Calculated properties

When In2LaKBr6 in R3 is calculated with r2SCAN+rVV10 (remark: doubtful), the hole mass (harmonic mean over directions) is 2.135 m_e.
We ran rSCAN on SnAu2BaTe2Se2 in C2 and found that its hole mass (harmonic mean over directions) is 0.634 m_e.
We ran HSEsol on GaAlIn2Se6 in P1 (remark: doubtful) and found that its hole mass (harmonic mean over directions) is 0.498 m_e.
When CsNO2 in Amm2 is calculated with r2SCAN meta-GGA (remark: doubtful), the hole mass (harmonic mean over directions) is 2.694 m_e.
We ran r2SCAN meta-GGA on Pb2Cd2S3Se in R-3m and found that its hole mass (harmonic mean over directions) is 0.510 m_e.
We ran r2SCAN+rVV10 on AlGa3P2Sb2 in Cmm2 and found that its hole mass (harmonic mean over directions) is 0.163 m_e.
When RaCaPd2O6 in P3m1 is calculated with r2SCAN+D3(BJ), the hole mass (harmonic mean over directions) is 2.704 m_e.
We ran DFT (PBEsol) on Hf5Ti2C7 in R3m (remark: doubtful) and found that its hole mass (harmonic mean over directions) is 1.137 m_e.